AlKSi (P4/nmm, tetragonal) by r²SCAN -> magnetic moment 0.00 μB per atom
ordered PaCBr0.5Cl0.5 (P4mm, tetragonal) by r²SCAN -> magnetic moment 0.00 μB per atom
Ba2Rh9Sc3 (Immm, orthorhombic) by r²SCAN -> magnetic moment 0.00 μB per atom
Pa3As (Pm-3m) by GGA-PBE -> magnetic moment 0.00 μB per atom
KSi5Th4 (Cmcm, orthorhombic) by GGA-PBE -> magnetic moment 0.00 μB per atom
Ga2TiO5 (Cmcm) by r²SCAN -> magnetic moment 0.00 μB per atom
KGeI3 (R-3) by optB86b-vdW -> magnetic moment 0.00 μB per atom
AgI2Li (I41/amd, tetragonal) by r2SCAN+rVV10 -> magnetic moment 0.00 μB per atom
Mg2Ir2Al (I4/mmm) by r²SCAN -> magnetic moment 0.00 μB per atom
SnTh2 (P63/mmc, hexagonal) by GGA-PBE -> magnetic moment 0.00 μB per atom
gamma′-Ni3Al (Pm-3m) by GGA-PBEsol -> magnetic moment 0.17 μB per atom; vs expt.: saturation moment per atom 0.0563 μB (magnetization measurement)
Th2Ni5Ru3P (Amm2) by GGA-PBE -> magnetic moment 0.00 μB per atom
F6KSb (R-3, rhombohedral) by LDA -> magnetic moment 0.00 μB per atom
ordered Mg0.5Zn0.5CrO4 (C2/m, monoclinic) by r²SCAN -> magnetic moment 0.00 μB per atom
BaO2Ra (P-3m1, trigonal) by r²SCAN -> magnetic moment 0.00 μB per atom
CaMgSi (I4/mmm) by r²SCAN -> magnetic moment 0.00 μB per atom